DFT results

Compound	Space group	Method	Mean atomic volume [Å^3/atom]
TaSm3O7	C2221	DFT (r2SCAN)	14.1
Cr2LiS4	Fd-3m	DFT (r2SCAN)	17.7
U2CoC2H	Immm	DFT (r2SCAN)	12.5
C14H2F10N2	P21/c	r2SCAN+rVV10	11.3
Au2GaBi2	C2/m	DFT (r2SCAN)	23.7
Ag2Sr2TeSF2	P4mm	DFT (r2SCAN)	20.8
Sr2Te3O8	C2/c	DFT (r2SCAN)	21.7
C10H14GeN6O4	C2/c	r2SCAN+rVV10	9.9
CuCo8Sc3	R3m	DFT (r2SCAN)	13.2
CePtCd	P-62m	DFT (r2SCAN)	23.1
Rh2NbCa	P4/mmm	DFT (r2SCAN)	18.4
Zn2Pd8Ti	C2/m	DFT (r2SCAN)	14.6